* potassium nickel platinum oxide (K2NiPt3O6) (R-3m): r2SCAN meta-GGA mean combined spin moment of each Ni atom and the polarization it induces 2.1 μB, mean combined spin moment of each Pt atom and the polarization it induces 0.60 μB
* Ti2NbV (F-43m): r2SCAN meta-GGA mean combined spin moment of each V atom and the polarization it induces 2.95 μB
* magnesium chromium sulfide (MgCr2S4) (P-3m1): r²SCAN+rVV10 mean combined spin moment of each Cr atom and the polarization it induces 3 μB
* LaCoIn (Pnma): r2SCAN meta-GGA mean combined spin moment of each Co atom and the polarization it induces 1.01 μB